PBE0-D3(BJ)//ωB97X-D3(BJ) gives the gas-phase abstraction Ru(CH3)Cp(CO)2 + Cl → Ru(CH2)Cp(CO)2 + HCl (remark: the same calculation in ωB97M-V missed its lab check on transition metals' reaction enthalpies) an enthalpy of reaction at 298 K of -20.3 kJ mol⁻¹.
r2SCAN-D4//ωB97X-D3(BJ) predicts that the gas-phase ligand exchange SiH3Br + AlH3 → SiH4 + AlH2Br (remark: not checked against measurements) has an enthalpy of reaction at 298 K of -81.3 kJ mol⁻¹.
PBE0-D3(BJ)//ωB97X-D3(BJ) predicts that the gas-phase protolysis RuOF4 + HCOOH → RuO(HCOO)F3 + HF (remark: the same calculation in ωB97M-V missed its lab check on transition metals' reaction enthalpies) has an enthalpy of reaction at 298 K of -17.0 kJ mol⁻¹.
r2SCAN-D4//ωB97X-D3(BJ) gives the abstraction reaction Sn(CH₃)₄ + F → Sn(CH₂)(CH₃)₃ + HF in the gas phase an enthalpy of reaction at 298 K of -145.3 kJ mol⁻¹.
r2SCAN-D4//ωB97X-D3(BJ) predicts that the gas-phase silylation Sc(acac)3 + SiH4 → Sc(SiH3)(acac)2 + Hacac (Hacac: acetylacetone (enol), acac: acetylacetonate) (remark: not checked against measurements) has an enthalpy of reaction at 298 K of 241.8 kJ mol⁻¹.
PW6B95-D3(BJ)//ωB97X-D3(BJ) predicts that the gas-phase oxidative addition RhCp(CO) + HF → RhHCpF(CO) (remark: the same calculation in ωB97M-V missed its lab check on transition metals' reaction enthalpies) has an enthalpy of reaction at 298 K of -59.2 kJ mol⁻¹.
r2SCAN-D4//ωB97X-D3(BJ) predicts that the gas-phase protolysis Sc(acac)3 + CH3OH → Sc(CH3O)(acac)2 + Hacac (Hacac: acetylacetone (enol), acac: acetylacetonate) (remark: the same calculation in ωB97M-V missed its lab check on transition metals' reaction enthalpies) has an enthalpy of reaction at 298 K of 68.9 kJ mol⁻¹.
PW6B95-D3(BJ)//ωB97X-D3(BJ) predicts that Ir(Me-amd)(CO)₂ + O → Ir(CH₃NC(CH₃)NCH₂)(CO)₂ + OH in the gas phase (Me-amd: N,N'-dimethylacetamidinate) (remark: the same calculation in ωB97M-V missed its lab check on transition metals' reaction enthalpies) has an enthalpy of reaction at 298 K of -66.0 kJ mol⁻¹.
PW6B95-D3(BJ)//ωB97X-D3(BJ) predicts that the protonolysis reaction HfH₃I(g) + H₂(g) → HfH₄(g) + HI(g) (remark: the same calculation in ωB97M-V missed its lab check on transition metals' reaction enthalpies) has an enthalpy of reaction at 298 K of 194.6 kJ mol⁻¹.
CCSD(T)//ωB97X-D3(BJ) gives the ligand redistribution WBr₅(g) + AlH(CH₃)₂(g) → WHBr₄(g) + Al(CH₃)₂Br(g) (remark: not checked against measurements; strong spin-orbit coupling is left out) an enthalpy of reaction at 298 K of -92.8 kJ mol⁻¹.
ωB97M-V//ωB97X-D3(BJ) predicts that the gas-phase protolysis PtF6 + HCOOH → Pt(HCOO)F5 + HF (remark: this method missed its lab check on transition metals' reaction enthalpies; strong spin-orbit coupling is left out) has an enthalpy of reaction at 298 K of -99.0 kJ mol⁻¹, a reaction Gibbs free energy (T = 100 °C, p = 1 bar) of -97.7 kJ mol⁻¹, a reaction Gibbs free energy (T = 200 °C, p = 1 bar) of -97.4 kJ mol⁻¹, a reaction Gibbs free energy (T = 300 °C, p = 1 bar) of -97.2 kJ mol⁻¹ and a reaction Gibbs free energy (T = 400 °C, p = 1 bar) of -97.2 kJ mol⁻¹.
r2SCAN-D4//ωB97X-D3(BJ) gives the gas-phase reaction Hf(CH3O)3Cp + SiH(OSiH3)3 → HfH(CH3O)2Cp + Si(OCH3)(OSiH3)3 (second reactant: a molecular model of a hydride; surface modeled: silica) (remark: not checked against measurements) an enthalpy of reaction at 298 K of 32.3 kJ mol⁻¹.
PBE0-D3(BJ)//ωB97X-D3(BJ) predicts that the ligand redistribution AlH(C₂H₅)(CH₃)(g) + Zn(C₂H₅)₂(g) → AlH(C₂H₅)₂(g) + Zn(C₂H₅)(CH₃)(g) (remark: not checked against measurements) has an enthalpy of reaction at 298 K of -2.3 kJ mol⁻¹.
optB88-vdW//PBE0-D3(BJ) predicts that the gas-phase reaction Zn(C2H5)2 → Zn(C2H5) + C2H5 (remark: not checked against measurements) has a reaction enthalpy at 298 K of 250.6 kJ mol⁻¹.
PW6B95-D3(BJ)//ωB97X-D3(BJ) predicts that the gas-phase abstraction Ir(Me-amd)(CO)2 + NH2 → Ir(CH3NC(CH3)NCH2)(CO)2 + NH3 (Me-amd: N,N'-dimethylacetamidinate) (remark: the same calculation in ωB97M-V missed its lab check on transition metals' reaction enthalpies) has an enthalpy of reaction at 298 K of -84.3 kJ mol⁻¹.
r2SCAN-D4//ωB97X-D3(BJ) gives the protonolysis reaction GeH₂Cl₂(g) + H₂(g) → GeH₃Cl(g) + HCl(g) an enthalpy of reaction at 298 K of 62.7 kJ mol⁻¹.
ωB97M-V//ωB97X-D3(BJ) gives the gas-phase ligand exchange MoHCp(CO)3 + SiH3N(CH3)2 → Mo(N(CH3)2)Cp(CO)3 + SiH4 (remark: not checked against measurements) an enthalpy of reaction at 298 K of 124.8 kJ mol⁻¹, a reaction Gibbs free energy (T = 100 °C, p = 1 bar) of 138.3 kJ mol⁻¹, a reaction Gibbs free energy (T = 200 °C, p = 1 bar) of 142.1 kJ mol⁻¹, a reaction Gibbs free energy (T = 300 °C, p = 1 bar) of 145.9 kJ mol⁻¹ and a reaction Gibbs free energy (T = 400 °C, p = 1 bar) of 149.7 kJ mol⁻¹.
r2SCAN-D4//ωB97X-D3(BJ) (ωB97X-V for some structures) predicts that the gas-phase reaction Ru(C6H6) + Si(OH)(NH2)3 → RuH(OSi(NH2)3)(C6H6) (second reactant: a molecular model of a silanol on nitride; surface modeled: silicon nitride) (remark: not checked against measurements; the new group bends back onto the metal, which a surface may not allow) has an enthalpy of reaction at 298 K of -253.0 kJ mol⁻¹.
r2SCAN-D4//ωB97X-D3(BJ) gives the gas-phase protolysis IrF6 + H2O2 → Ir(OOH)F5 + HF (remark: the same calculation in ωB97M-V missed its lab check on transition metals' reaction enthalpies; spin-contaminated; strong spin-orbit coupling is left out) an enthalpy of reaction at 298 K of -49.6 kJ mol⁻¹.
PW6B95-D3(BJ)//ωB97X-D3(BJ) predicts that the gas-phase oxidative addition Ir(Me-amd)(CO)2 + CH3CH2I → Ir(Me-amd)(C2H5)I(CO)2 (Me-amd: N,N'-dimethylacetamidinate) (remark: the same calculation in ωB97M-V missed its lab check on transition metals' reaction enthalpies; the path may end in a higher isomer of the product) has an enthalpy of reaction at 298 K of -90.5 kJ mol⁻¹.
r2SCAN-D4//ωB97X-D3(BJ) predicts that the gas-phase reaction RuCp2 + Si(NH2)(OSiH3)3 → Ru(NH2)Cp + Si(OSiH3)3(cyclo[CHCHCHCHCH]) (second reactant: a molecular model of an amino group on oxide; surface modeled: silicon oxynitride) (remark: not checked against measurements) has an enthalpy of reaction at 298 K of 326.2 kJ mol⁻¹.
PW6B95-D3(BJ)//ωB97X-D3(BJ) predicts that the abstraction reaction Si(CH₃)₄ + Cl → Si(CH₂)(CH₃)₃ + HCl in the gas phase has an enthalpy of reaction at 298 K of -6.8 kJ mol⁻¹.
PW6B95-D3(BJ)//ωB97X-D3(BJ) gives the protonolysis reaction Pt(OH)Cl(CO)₂(g) + H₂O(g) → Pt(OH)₂(CO)₂(g) + HCl(g) (remark: the same calculation in ωB97M-V missed its lab check on transition metals' reaction enthalpies) an enthalpy of reaction at 298 K of 88.1 kJ mol⁻¹.
CCSD(T)//ωB97X-D3(BJ) predicts that the ligand redistribution ZnH(C₂H₅)(g) + SiH₄(g) → ZnH₂(g) + SiH₃CH₂CH₃(g) (remark: not checked against measurements) has an enthalpy of reaction at 298 K of -10.9 kJ mol⁻¹.